First-principles data

reduced-density amorphous InGaZnO4 (ρ = 5.53 g cm⁻³), O atom (bonded to 1 In, 1 Ga and 1 Zn at 1.83 to 2.06 Å), pristine structure from quench run 7 by r²SCAN (remark: such values missed their lab check; a learned potential made the glass) → ¹⁷O quadrupole coupling C_Q (eQV_zz/h) 4.69 MHz, ηQ 0.57